When a (11-20)-cut slab of CoCuH6K2 (~11 Å thick, indexed on the ordered crystal's axes, outermost H replaced by Cl) is calculated with LDA, the IP is 5.25 eV. We ran HISS on hexagonal BiFS(11-20) (space group P6_3mc) (6.0-Å-thick slab) and found that its IP is 6.67 eV.